First-principles data

According to r²SCAN+U+rVV10, Cl4 O1 V2 (Pmmn) has a density of 2.78 g/cm³ and an energy above competing phases of 27 meV/atom.